Computed values

Calculations on Pd₇Bi₈ (P3̄m1, No. 164) with r2SCAN+rVV10 yield an incompressibility of 93 GPa. Calculations on Co₅Cu₃Al₈ (Pm3̄m, No. 221) with r²SCAN yield an incompressibility of 156 GPa. With r²SCAN, we obtain for Li₇CuF₈ (Fm3̄m, No. 225) an incompressibility of 78 GPa. Calculations on BaSc₄GeN₃ (Cmcm, No. 63) with r²SCAN yield an incompressibility of 56 GPa. Calculations on Ca8AuB5N10 (P4/mmm) with r²SCAN yield an incompressibility of 71 GPa. With r²SCAN, we obtain for CoAu₇Bi₆Sb₁₀ (R3̄, No. 148) an incompressibility of 78 GPa. With r²SCAN, we obtain for LiMgCuAl (F4̄3m, No. 216) an incompressibility of 71 GPa. Calculations on HfW₂O₈ (C2/c, No. 15) with r²SCAN yield an incompressibility of 68 GPa. Experimentally, HfW2O8 (α, P213) has a bulk modulus of 69 GPa (298 K).